{"compound": "defect chalcopyrite cadmium gallium selenide", "method": "HSE06@PBE", "calculated maximum bandgap in the neighbourhood of the Fermi energy [eV]": 2.263, "calculated HOMO-LUMO energy gap ΔE_HL [eV]": 2.263, "experiment": "band gap = 2.43 eV (single crystal, photoelectric measurements)"}